Calculated properties

r2SCAN predicts that Sr4SnO5 (space group P4/nmm) has a magnetic moment per atom of 0.00 μ_B/atom.